{"formula": "LuScCl4", "sg": "P-3m1", "xc": "HSE", "computed smallest direct gap [eV]": 1.47}
{"formula": "Hg2ZnS3", "sg": "Cmc21", "xc": "r²SCAN+rVV10", "volume per atom [Å^3/atom]": 23.3}
{"formula": "barium nickel indium oxide (BaNiInO4)", "sg": "Pmmn, orthorhombic", "xc": "r²SCAN+U", "remark": "the magnetic order is undecided", "max. atomic moment [μB]": 1.13, "spontaneous magnetization [T]": 0.11, "ferromagnetic stabilization energy relative to the lowest competing magnetic order [meV per magnetic atom]": 0.0}
{"formula": "lithium nickel copper nitride (Li6Ni2CuN3)", "sg": "R-3, rhombohedral", "case": "(11-20) surface plane", "xc": "r²SCAN", "surface energy γ [J/m²]": 0.51}
{"formula": "SSb3Te2", "sg": "P-3m1, trigonal", "xc": "vdW-DF3-opt2", "crystal density [g/cm3]": 6.03, "E_compound − E_competing phases [meV per atom]": 7, "N(E_F) [per eV per atom]": 0.02}
{"formula": "C2CuMnO6", "sg": "P2_1/c, monoclinic", "xc": "r²SCAN+U", "enthalpy of formation [eV per atom]": -1.55}
{"formula": "CO2Ti4", "sg": "R-3m, rhombohedral", "xc": "r²SCAN+rVV10", "crystal density [g/cm3]": 5.14, "E_compound − E_competing phases [meV per atom]": 32, "E_coh per atom [eV per atom]": 6.72, "N(E_F) [per eV per atom]": 0.36}
{"formula": "In3NbS6", "sg": "I-4m2", "xc": "r²SCAN+rVV10", "remark": "the magnetic order is undecided", "max. atomic moment [μB]": 0.48, "spontaneous magnetization [T]": 0.05, "Fermi-level spin polarization magnitude [%]": 84}